Calculated properties

compound, symmetry, case, method, remark, result
TaN (tantalum nitride), P-6m2, "dissolved La, chemical potentials bounded by the elemental phases or spontaneous vacancy formation, competing compounds not considered", PBEsol on r²SCAN geometries, the same calculation in r2SCAN missed its lab check; a structure wasn't relaxed in its final electronic state; may not be converged with the cell's size; this route is in doubt, "equilibrium activation energy of diffusion by Ta vacancies, from its most stable site (Ta-rich) 6.12 eV; equilibrium activation energy of diffusion by Ta vacancies, from its most stable site (N-rich) 3.45 eV"
GaP (gallium phosphide), F-43m, "Cu on Ga's site at the Ga core of the 30° Shockley partial, Burgers vector 1/6⟨112⟩, line along ⟨110⟩, glide plane (111), core structure: glide set, with its core atoms paired along the line, one defect per 15.4 Å of line", DFT-r2SCAN, -, "distance from Cu to its nearest atom (at the core, charge 0) 2.19 Å; Löwdin charge of Cu (at the core, charge 0) 0.71 e; distance of its best site from the core's centre (charge 0) 0.8 Å; excess Voronoi volume of its best site in the clean core (charge 0) 1.9 %"